First-principles data

Q: What does PET-OMat-S (machine-learned potential) give for GaCuMg4 (#97)?
A: The volume is 19.2 Å³/atom.

Task: estimate the WC result for CuNbTi (#129).
Answer: density of states within about 0.2 eV of the Fermi level 0.911 states/eV per atom

Task: estimate the GGA-PBEsol result for Zn2SnGeN4 (Pc).
Answer: energy of formation -0.18 eV/atom

Q: What does HSE give for K2CN2 (C2/m)?
A: The mean distance from the K site to its 6 nearest neighbours is 2.899 Å.

Q: What does r²SCAN+SOC give for Y2ZnGe3 (P-6m2)?
A: The energy of formation is -0.67 eV/atom.

Task: estimate the r²SCAN result for Al2Cu2Ag2ZrHf (#115) (on the lattice of HfZrPd2Cu2Al2).
Answer: resistivity from phonons at 300 K (in the basal plane) 20.84 μΩ cm, resistivity from phonons at 300 K (along c) 21.27 μΩ cm, electron-phonon coupling constant λ 0.454 and electrons' mean free path at 300 K 6.210 nm

Task: estimate the GGA-PBEsol result for GaBiO3 (#8) (+1% biaxial strain in the (001) plane).
Answer: energy relative to the unstrained cell 1.640 meV/atom and mean in-plane stress, positive in tension 2.125 GPa

Task: estimate the PET-OMAD-S (machine-learned potential) result for CuAgPS4 (#82).
Answer: lowest optical phonon at the zone centre (negative if imaginary) 55.24 cm⁻¹